Calculated properties

| Compound | Space group | Theory | Result | expt. |
|---|---|---|---|---|
| tetragonal GaAlSb2 | P-4m2 | PET-OMAD-S (machine-learned potential) | elastic constant C44 36.45 GPa; Poisson's ratio (Hill average) 0.257; Vickers hardness (empirical estimate) 4.203 GPa; longitudinal speed of sound in a polycrystal 4.169 km/s; transverse speed of sound in a polycrystal 2.384 km/s; elastic Debye temperature 257.2 K | Al0.5Ga0.5Sb (alloy, F-43m): Knoop hardness 335 kgf/mm² (polycrystal) |
| tetragonal V7W | I4/mmm | PET-OMat-S (machine-learned potential) | elastic constant C44 12.05 GPa; Poisson's ratio (Hill average) 0.437; longitudinal speed of sound in a polycrystal 5.089 km/s; transverse speed of sound in a polycrystal 1.698 km/s; elastic Debye temperature 239.9 K | - |
| tetragonal Sr3LaFe4C4 | I4mm | MACE-MPA-0 (machine-learned potential) | elastic constant C44 17.66 GPa; Poisson's ratio (Hill average) 0.261 | - |
| Na2BaSiSe4 | I-42m | DFT-PBEsol | elastic constant C44 11.50 GPa | - |
| YCo2BSi | I4mm | SevenNet-l3i5 (machine-learned potential) | elastic constant C44 72.37 GPa; Poisson's ratio (Hill average) 0.286; longitudinal speed of sound in a polycrystal 5.982 km/s; transverse speed of sound in a polycrystal 3.274 km/s; elastic Debye temperature 460.2 K | - |
| RbNaCdF6 | P312 | PET-MAD-S 1.6 (machine-learned potential) | elastic constant C44 12.14 GPa; Poisson's ratio (Hill average) 0.327; longitudinal speed of sound in a polycrystal 3.191 km/s; transverse speed of sound in a polycrystal 1.617 km/s; elastic Debye temperature 201.7 K | - |
| rhombohedral Cd2HgZnSe4 | R3m | DFT-PBEsol | elastic constant C44 14.78 GPa; Poisson's ratio (Hill average) 0.358; longitudinal speed of sound in a polycrystal 3.492 km/s; transverse speed of sound in a polycrystal 1.641 km/s; elastic Debye temperature 183.7 K | - |
| tetragonal Ga2GeTe | I-42d | PET-OMat-S (machine-learned potential) | elastic constant C44 33.62 GPa; Poisson's ratio (Hill average) 0.236; longitudinal speed of sound in a polycrystal 3.862 km/s; transverse speed of sound in a polycrystal 2.270 km/s; elastic Debye temperature 247.3 K | - |
| hexagonal Nb4RuAlC2 | P-6m2 | PET-OMat-S (machine-learned potential) | elastic constant C44 81.99 GPa; Poisson's ratio (Hill average) 0.290; longitudinal speed of sound in a polycrystal 6.548 km/s; transverse speed of sound in a polycrystal 3.561 km/s; elastic Debye temperature 485.5 K | - |
| trigonal TaMoSiC3 | P3m1 | PET-OMat-S (machine-learned potential) | elastic constant C44 34.96 GPa; Poisson's ratio (Hill average) 0.360; longitudinal speed of sound in a polycrystal 6.104 km/s; transverse speed of sound in a polycrystal 2.851 km/s; elastic Debye temperature 411.2 K | - |
| hexagonal La3Rh2In3 | P-62m | PET-OMAD-S (machine-learned potential) | elastic constant C44 28.50 GPa; Poisson's ratio (Hill average) 0.378; longitudinal speed of sound in a polycrystal 3.362 km/s; transverse speed of sound in a polycrystal 1.490 km/s; elastic Debye temperature 172.3 K | - |
| Au6Pd | P4/mmm | EAM (force field) | elastic constant C44 42.98 GPa; Poisson's ratio (Hill average) 0.412; longitudinal speed of sound in a polycrystal 3.363 km/s; transverse speed of sound in a polycrystal 1.299 km/s; elastic Debye temperature 167.8 K | - |
| BaRhSbO6 | P312 | optPBE-vdW | elastic constant C44 32.01 GPa; largest spin moment on one atom 1.007 μB; Poisson's ratio (Hill average) 0.324; longitudinal speed of sound in a polycrystal 4.985 km/s; transverse speed of sound in a polycrystal 2.543 km/s; elastic Debye temperature 337.7 K | - |
| tetragonal Na2AgPO4 | I-42m | PET-MAD-S 1.6 (machine-learned potential) | elastic constant C44 26.18 GPa; Poisson's ratio (Hill average) 0.356; longitudinal speed of sound in a polycrystal 5.085 km/s; transverse speed of sound in a polycrystal 2.406 km/s; elastic Debye temperature 337.6 K | - |
| rhombohedral In3BP3As | R3m | SevenNet-0 (machine-learned potential) | elastic constant C44 15.71 GPa; Poisson's ratio (Hill average) 0.363; Vickers hardness (empirical estimate) 2.619 GPa; longitudinal speed of sound in a polycrystal 4.148 km/s; transverse speed of sound in a polycrystal 1.925 km/s; elastic Debye temperature 226.3 K | - |
| rhombohedral Sr2Al3Ge | R-3m | MACE-MPA-0 (machine-learned potential) | elastic constant C44 31.52 GPa; Poisson's ratio (Hill average) 0.225; longitudinal speed of sound in a polycrystal 4.769 km/s; transverse speed of sound in a polycrystal 2.841 km/s; elastic Debye temperature 327.5 K | - |
| trigonal Cd5HgS4Se2 | P3m1 | PET-OMAD-S+D3(BJ) (machine-learned potential) | elastic constant C44 11.91 GPa; Poisson's ratio (Hill average) 0.394; longitudinal speed of sound in a polycrystal 3.727 km/s; transverse speed of sound in a polycrystal 1.560 km/s; elastic Debye temperature 179.3 K | - |
| MgCa4O5 | I4/m | SevenNet-l3i5 (machine-learned potential) | elastic constant C44 72.79 GPa; Poisson's ratio (Hill average) 0.226; longitudinal speed of sound in a polycrystal 7.816 km/s; transverse speed of sound in a polycrystal 4.648 km/s; elastic Debye temperature 646.3 K | - |
| rhombohedral CaYPS | R3m | PET-OMat-S (machine-learned potential) | elastic constant C44 48.83 GPa; Poisson's ratio (Hill average) 0.223; longitudinal speed of sound in a polycrystal 6.065 km/s; transverse speed of sound in a polycrystal 3.620 km/s; elastic Debye temperature 416.9 K | - |
| hexagonal CdSc4C2S | P-6m2 | PET-OMat-S (machine-learned potential) | elastic constant C44 25.42 GPa; Poisson's ratio (Hill average) 0.260; longitudinal speed of sound in a polycrystal 5.714 km/s; transverse speed of sound in a polycrystal 3.253 km/s; elastic Debye temperature 417.3 K | - |
| hexagonal Ti2PdAgAl2 | P-6m2 | PET-OMAD-S (machine-learned potential) | elastic constant C44 34.47 GPa; Poisson's ratio (Hill average) 0.329; longitudinal speed of sound in a polycrystal 5.480 km/s; transverse speed of sound in a polycrystal 2.765 km/s; elastic Debye temperature 370.4 K | - |
| rhombohedral BaZn2Ni | R3m | PET-OMat-S (machine-learned potential) | elastic constant C44 7.69 GPa; Poisson's ratio (Hill average) 0.333 | - |
| rhombohedral SrCd2As2O8 | R-3 | SevenNet-l3i5 (machine-learned potential) | elastic constant C44 25.91 GPa; highest zone-centre vibration of the computed cell 841.7 cm⁻¹; Poisson's ratio (Hill average) 0.408; longitudinal speed of sound in a polycrystal 3.877 km/s; transverse speed of sound in a polycrystal 1.527 km/s; elastic Debye temperature 216.0 K | - |
| tetragonal ScAu2Sn | P4/mmm | PET-OMat-S (machine-learned potential) | elastic constant C44 32.73 GPa; Poisson's ratio (Hill average) 0.370; longitudinal speed of sound in a polycrystal 3.313 km/s; transverse speed of sound in a polycrystal 1.507 km/s; elastic Debye temperature 185.8 K | - |